Simulation summary

| Formula | Space group | Theory | Result | measured |
|---|---|---|---|---|
| CaInP | P4/nmm | r2SCAN+rVV10 | nearest neighbours (In–P) 2.45 Å; nearest neighbours (Ca–P) 2.89 Å | - |
| MnV₃Sb₂(PO₄)₆ | P1 | r2SCAN+U | electrons per atom (filled shells, Sb 5p) 1.3; band centre from the valence band top (filled shells, Sb 5p) -5.67 eV; electrons per atom (filled shells, P 3p) 1.1; band centre from the valence band top (filled shells, P 3p) -6.65 eV; electrons per atom (filled shells, O 2p) 5.0; band centre from the valence band top (filled shells, O 2p) -4.59 eV | - |
| Hg₃ZrSe₂Cl₆ | P3̄m1 | DFT-HSE06 | calculated least direct gap 4.07 eV; calculated band gap with spin-orbit coupling 3.87 eV; calculated least direct gap with spin-orbit coupling 4.04 eV | - |
| LaAs2P | Pm | DFT-r2SCAN | states at the Fermi level per eV per atom of its element (La 5d) 0.005; states at the Fermi level per eV per atom of its element (La 4f) 0.003; states at the Fermi level per eV per atom of its element (As 4s) 0.003; states at the Fermi level per eV per atom of its element (As 4p) 0.013; states at the Fermi level per eV per atom of its element (P 3p) 0.014 | - |
| Pd₆Pt₂Sn | C2/m | DFT-r2SCAN | colour CIELAB (L*) 85; colour CIELAB (a*) 1; colour CIELAB (b*) 5; colour CIELAB (C*) 5 | - |
| C₁₀H₈Br₄CdN₂ | P2₁/c | DFT-HSE06 | calculated least direct gap 4.56 eV; calculated band gap with spin-orbit coupling 4.23 eV | - |
| Pa₂PuO₇ | R3̄m | r2SCAN shifted to the HSE06 gap | refractive index at 589 nm (across c) 2.28; refractive index at 589 nm (along c) 2.33 | - |
| banalsite (Na₂BaAl₄Si₄O₁₆) | Iba2 | r2SCAN shifted to the HSE06 gap | refractive index at 589 nm (along a) 1.56; refractive index at 589 nm (along b) 1.57; refractive index at 589 nm (along c) 1.56 | Na2BaAl4Si4O16 (banalsite, Ibam): refractive index 1.5775 (at 589 nm, greatest principal value, natural mineral, near-ideal composition); Na2BaAl4Si4O16 (banalsite, Ibam): refractive index 1.5775 (at 589 nm, greatest principal value) |
| ScZnAl | Imma | DFT-r2SCAN | plasma frequency 4.92 eV; rms Fermi velocity 4.65 ×10⁵ m/s; resistivity times mean free path 10.8 ×10⁻¹⁶ Ω m²; lowest plasma frequency 4.80 eV; highest plasma frequency 5.03 eV; resistivity times mean free path along best axis 9.92 ×10⁻¹⁶ Ω m² | - |
| C2H10Cl2N2 | P21/c | r2SCAN+rVV10 | elastic constant (C44) 9.7 GPa; elastic constant (C55) 5.9 GPa; elastic constant (C66) 10.0 GPa; elastic constant (C15) -0.5 GPa; elastic constant (C25) -1.5 GPa; elastic constant (C35) 2.0 GPa | - |
| Pd₃RhO₆ | Cmmm | DFT-r2SCAN | resistivity times mean free path along worst axis 65.9 ×10⁻¹⁶ Ω m² | - |
| Mo₂Zn₂Al₇ | C2/m | DFT-r2SCAN | colour CIELAB (L*) 75; colour CIELAB (a*) -3; colour CIELAB (b*) -1; colour CIELAB (C*) 3 | - |
| Ca₄BiAsI₂ | P2/m | r2SCAN+rVV10 | electrons per atom (filled shells, As 4p) 5.0; band centre from the valence band top (filled shells, As 4p) -1.48 eV; electrons per atom (filled shells, I 5p) 5.7; band centre from the valence band top (filled shells, I 5p) -4.32 eV | - |
| NiIrF6 | R-3 | r2SCAN+U | other spins edge below the valence band top 0.17 eV; other spins edge above the conduction band bottom 2.39 eV | - |
| Ca₂V₂O₇ | P1̄ | DFT-r2SCAN | elastic constant (C11) 183 GPa; elastic constant (C12) 44.3 GPa; elastic constant (C13) 60.4 GPa; elastic constant (C22) 152 GPa; elastic constant (C23) 32.1 GPa; elastic constant (C33) 139 GPa | - |
| Ca₄Pt₃Au | P4/mmm | DFT-r2SCAN | bulk modulus 72 GPa | - |